Calculated properties

## Ga_Ge at the a-Ti₀.₅₀(Si,Ge)0.50/Si₀.₅Ge₀.₅ contact (plane 3, site 5, 2 Ge + 2 Si neighbours, wide sample 7)
a tunnelling model on r²SCAN (our DFT code, on VASP's structure) results
log₁₀[ρc/(Ω cm²)]: -9.31

## substitutional As on Si site 4 of plane 4, with 4 Si nearest neighbors, in sample 9 of an amorphous Ti₀.₅₀Si₀.₅₀ contact to Si
a tunnelling model on r²SCAN (VASP, relaxed, k points: 4) results
log₁₀[ρc/(Ω cm²)]: -9.47

## Ga for Si in plane 3 (site 1, with 4 Si as neighbours) at a contact of amorphous Ti0.50Si0.50 on Si, sample 11
a tunnelling model on r²SCAN (VASP, relaxed) results
log₁₀[ρc/(Ω cm²)]: -9.09

## substitutional B on Si site 1 of plane 3, with 4 Si nearest neighbors, in sample 26 of an amorphous Ti₀.₅₀Si₀.₅₀ contact to Si
a tunnelling model on r²SCAN (our DFT code, on VASP's structure, k points: 4) results
log₁₀[ρc/(Ω cm²)]: -9.04

## substitutional arsenic impurity at the a-Ti₀.₅₀(Si,Ge)0.50-on-Si₀.₅Ge₀.₅ contact (sample 13, atomic plane 5, Si site 1, first shell of 3 Ge and 1 Si)
a tunnelling model on r²SCAN (VASP, relaxed) results
log₁₀[ρc/(Ω cm²)]: -9.52

## Se_Ge defect at film site 12 of the a-Ti₀.₅₀(Si,Ge)0.50/Si₀.₅Ge₀.₅ contact (coordinated by 4 Ti and 2 Ge, wide sample 7)
a tunnelling model on r²SCAN (our DFT code, on VASP's structure, force limit: 0.01) results
log₁₀[ρc/(Ω cm²)]: -8.83

## In for Si in the film (site 1, with 3 Ti and 2 Si as neighbours) at a contact of amorphous Ti0.50Si0.50 on Si, sample 19
a tunnelling model on r²SCAN (VASP, relaxed) results
log₁₀[ρc/(Ω cm²)]: -9.10

## In in a void of the film (site 1, with 1 Ti, 5 Ge and 2 Si as neighbours) at a contact of amorphous Ti0.50(Si,Ge)0.50 on Si0.5Ge0.5, sample 15
a tunnelling model on r²SCAN (VASP, relaxed, spin orbit: False) results
log₁₀[ρc/(Ω cm²)]: -9.06

## Si₀.₅Ge₀.₅ contacted by amorphous Ti₀.₅₀(Si,Ge)0.50 (sample 3) with B in place of Ge at site 3 of plane 4 (neighboring atoms: 3 Ge, 1 Si)
a tunnelling model on HSE06 + spin-orbit coupling results
log₁₀[ρc/(Ω cm²)]: -9.34

## a-Ti₀.₅₀(Si,Ge)0.50/Si₀.₅Ge₀.₅ contact sample #10 with Si-site S (plane 1, site #1, neighbors 2 × Ti, 2 × Ge, 1 × Si)
a tunnelling model on r²SCAN (VASP, relaxed) results
log₁₀[ρc/(Ω cm²)]: -9.19

## P for Si in plane 3 (site 1, with 4 Si as neighbours) at a contact of amorphous Ti0.50Si0.50 on Si, wide sample 1
a tunnelling model on HSE06 (VASP, unrelaxed) results
log₁₀[ρc/(Ω cm²)]: -9.41